Calculated properties

We ran hybrid DFT (HSE06) on Ga2AsSb (110) (Pmn21, no. 31) (8.1-Å-thick slab) and found that its ionization energy is 5.03 eV.
We ran hybrid DFT (HSE06) on InSbSe3 (100) (Pnma, no. 62) (5.0-Å-thick slab) and found that its ionization energy is 5.67 eV.
We ran DFT (r2SCAN) on MnNiF6 (11-20) (R-3, no. 148) (12.4-Å-thick slab) and found that its ionization energy is 8.29 eV.
We ran hybrid DFT (HSE06) on InGaTe (11-20) (P3m1, no. 156) (4.2-Å-thick slab) and found that its ionization energy is 4.43 eV.
When Sr2MgSb2 (110) (Cmc21, no. 36) (9.2-Å-thick slab) is calculated with r2SCAN+rVV10, the ionization energy is 3.23 eV.
We ran HSE03+SOC on CsLiPbSe2 (001) (C2/m, no. 12) (9.8-Å-thick slab) and found that its ionization energy is 4.00 eV.
When the (11-20) surface of In2Al2N3P (P3m1) (5.1 Å film) is calculated with hybrid DFT (HSE06), the ionization energy is 5.51 eV.
We ran PBEsol+D3 on Ca2LuSbO6 (11-20) (R-3, no. 148) (5.7-Å-thick slab) and found that its ionization energy is 5.17 eV.
We ran DFT (PBEsol) on the (010) surface of BaPbHgO2Br2 (Cm) (10.3 Å film) and found that its ionization energy is 5.25 eV.
We ran hybrid DFT (HSE06) on the (100) facet of PbO2 (lead(IV) oxide) (C2/m, no. 12) (7.8-Å-thick slab) and found that its ionization energy is 8.44 eV.
We ran DFT (PBEsol) on Ga3AlSeTe5 (010) (Cm, no. 8) (4.1-Å-thick slab) and found that its ionization energy is 5.46 eV.
We ran DFT (PBEsol) on the (001) surface of CsTiTe2 (C2/c) (8.8 Å film) and found that its ionization energy is 4.13 eV.
We ran DFT (PBEsol) on a neutral Si vacancy (site 2 of 3) in a sheet of SiAs (36-atom cell) and found that its ionization energy is 4.95 eV.
We ran DFT (PBEsol) on an atomically thin sheet of YZnPS and found that its ionization energy is 6.20 eV.
We ran DFT (r2SCAN) on the (100) surface of Mg2CdSe2Te (Cmc21) (13.0 Å film) and found that its ionization energy is 6.13 eV.
We ran N12 on Cd2Zn3S4Se (100) (I-4m2, no. 119) (5.9-Å-thick slab) and found that its ionization energy is 5.49 eV.